Calculated properties

SevenNet-l3i5 (machine-learned potential) gives substitutional F on the O site (site 3 of 4) in Ge2 O12 Y5 in C2/m, No. 12 (1 of 24 replaced) a substitution energy E_sub of -3.51 eV.
rVV10 gives Se substituting for S in SO3 in P21/c (1 in 8) a substitution energy E_sub of 2.78 eV.
r2SCAN+D4 gives substitutional As on the Se site in Mg6 S5 Se1 in C2/m, No. 12 (1 of 6 replaced) (remark: doubtful: it includes the strain energy of another functional's geometry) a substitution energy E_sub of 3.08 eV.
HSE06 hybrid DFT predicts that substitutional In on the Ti site in β-Ti3Au in Pm-3n, No. 223 (1 of 24 replaced) has a substitution energy E_sub of 0.70 eV.